Calculated properties

With r²SCAN, we obtain for In$_5$Sn$_4$Bi [No. 123] a D(E$_F$) with spin-orbit interaction of 0.49 per eV per atom.
Calculations on MnFeIr$_2$ [No. 123] with r²SCAN yield a D(E$_F$) with spin-orbit interaction of 0.44 per eV per atom and a cohesive energy with SOC of 5.45 eV/atom.
With r²SCAN, we obtain for Y$_5$NiAu$_4$ [No. 123] a D(E$_F$) with spin-orbit interaction of 0.55 per eV per atom.
Calculations on Sn$_3$As$_2$Se$_6$ [No. 147] with r2SCAN+rVV10 yield a D(E$_F$) with spin-orbit interaction of 0.018 per eV per atom.
With r²SCAN, we obtain for Pt$_3$Zn$_2$ [No. 123] a D(E$_F$) with spin-orbit interaction of 0.40 per eV per atom and a cohesive energy with SOC of 4.15 eV/atom.
With r²SCAN, we obtain for La$_2$Au$_4$InSi$_3$ [No. 115] a D(E$_F$) with spin-orbit interaction of 0.33 per eV per atom.
Calculations on NbPt$_2$ [No. 139] with r²SCAN yield a D(E$_F$) with spin-orbit interaction of 0.48 per eV per atom and a cohesive energy with SOC of 6.27 eV/atom.
Calculations on Sr$_2$Au$_6$GaSn [No. 59] with r²SCAN yield a D(E$_F$) with spin-orbit interaction of 0.36 per eV per atom.
With r²SCAN, we obtain for americium nitride [No. 225] a D(E$_F$) with spin-orbit interaction of 1.44 per eV per atom.
With r²SCAN, we obtain for CoPd4Pt4 [I4/mmm] a D(E$_F$) with spin-orbit interaction of 1.01 per eV per atom.
With r²SCAN, we obtain for CrRh$_6$Pt [No. 123] a D(E$_F$) with spin-orbit interaction of 0.97 per eV per atom and a cohesive energy with SOC of 5.12 eV/atom.
With r²SCAN, we obtain for LaIrGa [No. 194] a D(E$_F$) with spin-orbit interaction of 0.71 per eV per atom.
Calculations on SrAgSn$_4$ [No. 11] with r²SCAN yield a D(E$_F$) with spin-orbit interaction of 0.40 per eV per atom.
With r²SCAN, we obtain for NaAu$_2$Ga$_4$ [No. 62] a D(E$_F$) with spin-orbit interaction of 0.24 per eV per atom.
Calculations on Mg$_4$PtAg$_3$ [No. 123] with r²SCAN yield a D(E$_F$) with spin-orbit interaction of 0.29 per eV per atom.
Calculations on La$_2$Ni$_4$SnSb$_3$ [No. 115] with r²SCAN yield a D(E$_F$) with spin-orbit interaction of 0.53 per eV per atom.
Calculations on Tl5PaS4 [C2/m] with r2SCAN+rVV10 yield a D(E$_F$) with spin-orbit interaction of 0.31 per eV per atom.
Calculations on YMgPtAg [No. 216] with r²SCAN yield a D(E$_F$) with spin-orbit interaction of 0.55 per eV per atom.
Calculations on BaPtGe$_2$Si [No. 107] with r²SCAN yield a D(E$_F$) with spin-orbit interaction of 0.32 per eV per atom.
Calculations on La$_3$Tl$_2$Sn$_5$ [No. 65] with r²SCAN yield a D(E$_F$) with spin-orbit interaction of 0.57 per eV per atom.
Calculations on Sr$_2$Pd$_5$Sb$_3$ [No. 72] with r²SCAN yield a D(E$_F$) with spin-orbit interaction of 0.58 per eV per atom.
Calculations on TiSnSe$_2$ [No. 194] with r²SCAN yield a D(E$_F$) with spin-orbit interaction of 0.40 per eV per atom.
With r²SCAN, we obtain for Sr$_2$Ir$_4$GeAs$_3$ [No. 115] a D(E$_F$) with spin-orbit interaction of 0.35 per eV per atom.
With r²SCAN, we obtain for CeAcVN$_4$ [No. 63] a D(E$_F$) with spin-orbit interaction of 0.07 per eV per atom.
Calculations on KTlAgCl$_4$ [No. 63] with r2SCAN+rVV10 yield a D(E$_F$) with spin-orbit interaction of 0.36 per eV per atom.
Calculations on Ta2Se3 [C2/m] with r²SCAN yield a D(E$_F$) with spin-orbit interaction of 0.35 per eV per atom.
With r²SCAN, we obtain for Ba5Pu3O12 [P-62m] a D(E$_F$) with spin-orbit interaction of 0.42 per eV per atom.
Calculations on Sc$_5$AgAu$_4$ [No. 123] with r²SCAN yield a D(E$_F$) with spin-orbit interaction of 0.64 per eV per atom.
Calculations on Ca$_5$LaTl$_6$ [No. 65] with r²SCAN yield a D(E$_F$) with spin-orbit interaction of 0.50 per eV per atom.
Calculations on Sm3Ir4Sn13 [Pm-3n] with r²SCAN yield a D(E$_F$) with spin-orbit interaction of 0.34 per eV per atom.
Calculations on Ca$_5$Au$_2$Ge [No. 140] with r²SCAN yield a D(E$_F$) with spin-orbit interaction of 0.40 per eV per atom.
With r²SCAN, we obtain for Sc$_4$ZrIr$_5$ [No. 123] a D(E$_F$) with spin-orbit interaction of 0.34 per eV per atom and a cohesive energy with SOC of 6.41 eV/atom.